First-principles data

Compound & Space group & Case & Method & Remark & Result \\
\hline
bare Co(0001) & - & surface Co atom (bonded to H and 9 Co, and to C of the adsorbate; level with the adsorbate-free surface's top heavy atom; one of 2 alike) beside intact adsorbed MgCp2, coverage 1.19 per nm² & r²SCAN on r²SCAN+rVV10 geometries & partly dissociated, with a bond stretched by over 18%; at best metastable, as a reacted form is lower & ground-state Bader charge of Co 0.03 e; Bader atomic charge q(Co) in the core-hole final state, hole charge counted -0.06 e; on-site spin magnetic moment μ$_{s}$ of Co (ground state, no core hole) 1.77 Bohr magnetons; local spin moment m$_{s}$(Co) with the core hole present 0.49 Bohr magnetons \\
OsAl & #221 & vacancy-assisted Co migration, substitutional on the Os site, paired with V_Os & DFT (r2SCAN) & - & Q$_{Bader}$(Co), lowest-energy state -1.09 e; magnetic moment of the cobalt atom in the minimum-energy configuration 0.63 Bohr magnetons; relaxation volume in the lowest-energy state -4.7 Å3; closest Co-Al contact in the lowest-energy structure 2.54 Å; closest Co-Os contact in the lowest-energy structure 2.96 Å \\
clean Mo(110) surface & - & Co atom (in C5H5Co; bonded to 5 C, and to 4 Mo of the surface) of the adsorbed product of the step CoCp2 → Co(C5H5)* + C5H5*, adsorbed at an areal density of 0.89/nm² & r²SCAN on r²SCAN+rVV10 geometries & the product may have lower forms & ground-state Bader charge of Co -0.15 e; Bader atomic charge q(Co) in the core-hole final state, hole charge counted -0.14 e; core-hole-induced increase in the adsorbate's Bader electron count (overestimates CT) 0.96 \\
TiSi2 & Cmcm & Co on Si's site, the lowest of the inequivalent sites & DFT (r2SCAN) & - & net Bader charge of cobalt -0.52 e; local magnetic moment on Co 0.6 Bohr magnetons; relaxation volume -3.7 Å3; shortest cobalt-silicon distance 2.39 Å; shortest cobalt-titanium distance 2.56 Å \\
additional cobalt atom in the amorphous Ta$_{2}$O$_{5}$ matrix & - & charge: +2, configurational average over supercells & DFT (r2SCAN) & a learned potential made the glass & Bader net charge q$_{B}$ of Co at the initial site of the migration path 1.41 e; M$_{tot}$ at the migration IS 3 Bohr magnetons; nearest-neighbour distance of Co in the initial state of migration 1.96 Å; initial-state strain energy of the glass matrix for migration 1.93 eV \\
additional cobalt atom in the amorphous Y$_{2}$O$_{3}$ matrix & - & in the +1 charge state, mean over the most stable site of each cell & DFT (r2SCAN) & a learned potential made the glass & Q$_{B}$(Co) 0.61 e; total magnetic moment 2 Bohr magnetons \\
an extra Co atom in amorphous Zr2Al2O7 & - & charge +2, mean over cells' lowest sites & DFT (r2SCAN) & a learned potential made the glass & Q$_{B}$(Co) 1.32 e; total magnetic moment 3 Bohr magnetons \\
single Co interstitial in H-free a-SiOC containing 9% C & - & charge: +1, configurational average over supercells & DFT (r2SCAN) & the glass is a bond-switching model & Bader charge of Co at the migration saddle point 0.85 e; total spin moment at the transition state (TS) of the hop 2 Bohr magnetons; distance from Co to its nearest atom at the transition state of migration 2.08 Å; network deformation energy of the glass in the activated state of the diffusion hop 0.49 eV \\
additional cobalt atom in the amorphous Hf$_{2}$Si$_{2}$O$_{5}$N$_{2}$ matrix & - & charge: +2, configurational average over supercells & DFT (r2SCAN) & a learned potential made the glass & Bader charge of Co at the migration saddle point 1.24 e; total spin moment at the transition state (TS) of the hop 3 Bohr magnetons; distance from Co to its nearest atom at the transition state of migration 1.92 Å; network deformation energy of the glass in the activated state of the diffusion hop 2.73 eV \\